{"compound": "C7H7ClO4", "space_group": "P-1, triclinic", "system": "under an applied pressure of 0.5 GPa", "method": "HSE06+D3(BJ)", "theoretical band gap [eV]": 3.71}
{"compound": "IrRh3Al12", "space_group": "Imm2, orthorhombic", "system": "+1.8% shear deformation between [100] and [001]", "method": "BEEF-vdW", "theoretical band gap [eV]": 0.00}
{"compound": "Sn2WMoS8", "space_group": "P3m1, trigonal", "method": "vdW-DF", "theoretical band gap [eV]": 0.00}
{"compound": "TiIr2", "space_group": "Cmmm, orthorhombic", "method": "HSEsol", "theoretical band gap [eV]": 0.00}